First-principles data

- CoVGe in P6_3/mmc, no. 194, -0.8% biaxial strain in the (0001) plane: DFT (PBEsol) (remark: doubtful: the average over energy may be far from the value at the Fermi level itself, and can even change the other way) density of states within about 0.2 eV of the Fermi energy 1.037 states/eV per atom